First-principles data

Task: estimate the r2SCAN meta-GGA result for a (11-20)-oriented film of Ca2SF2 (≈10-Å-thick layer, indices in the ordered crystal's lattice basis).
Answer: ionisation energy 4.8 eV

Task: estimate the DFT (PBEsol) result for Pt3S2O2 [P4_232, #208] (remark: doubtful).
Answer: density of states N(E) averaged over approximately E_F ± 0.4 eV 0.890 states/eV per atom